Simulation summary

Task: estimate the r2SCAN+rVV10 result for the etch step (*O)SiF3 + HF(g) + NH3(g) → *OH + NH3(g) + SiF4(g) (HF breaking the last Si-O back bond, with NH3 as the proton's relay; once the site has reacted with 2 HF) on amorphous SiO2 with a surface concentration of 1.4 free –OH sites/nm² (at the silicon atom originally bound to fluorine at 1.56, 1.57 and 1.58 Å and to oxygen at 1.59 Å, with the 1.59 Å bond being cleaved, 1.45 nm² slab model) (remark: one patch of a glass that a learned potential made; one site of one small amorphous model; the surface is metastable, as it has a lower form).
Answer: ZPE contribution to E_coads of both molecules before reaction 0.15 eV and vibrational zero-point energy of the separated products relative to that of the separated reactants 0.06 eV